When Be on the B site next to interstitial H in c-boron nitride (charge -1, spin 1/2, about C3v symmetry, nucleus: Be with 1 H at 1.49 Å and 4 N at 1.64 to 1.68 Å, part of the defect, 1.49 Å from the atom with the most spin) is calculated with r2SCAN on HSE06 geometries (remark: this charge is never the stable one), the isotropic hyperfine coupling constant for ⁹Be is 3.77 MHz, the axial component b of the beryllium-9 hyperfine tensor (A∥ = A_iso + 2b) is -1.39 MHz, the ⁹Be quadrupole coupling constant is -0.26 MHz and the atomic spin population (Voronoi partitioning) is 0.006 electrons. When Be on Al's site next to Mg on Al's site in wurtzite AlN in P63mc (charge -1, spin 1/2, about Cs symmetry, nucleus: Be with 4 N at 1.79 to 1.85 Å, part of the defect, 1.83 Å from the atom with the most spin) is calculated with r2SCAN on HSE06 geometries, the isotropic hyperfine coupling constant for ⁹Be is 4.81 MHz, the axial component b of the beryllium-9 hyperfine tensor (A∥ = A_iso + 2b) is -0.74 MHz, the ⁹Be quadrupole coupling constant is 0.43 MHz and the atomic spin population (Voronoi partitioning) is -0.005 electrons.